DFT results

compound  symmetry  method  average volume per atom [Å^3/atom]
NbV4Pd5  P4/mmm  BEEF-vdW  15